Simulation summary

transition-state theory on optB88-vdW//r2SCAN+rVV10 run on bare tungsten(110), Mo(CO)6 adsorbed on a full inhibitor layer of butanal (bound by butanal → C4H7O* + ½ H2; 4.0 per nm²), 1.48 nm² slab cell, gas phase at 10 Pa (remark: not checked against measurements; with estimated vibrations) finished: log10 θ_eq of the intact molecule at 250 °C, neglecting reactions = -8.3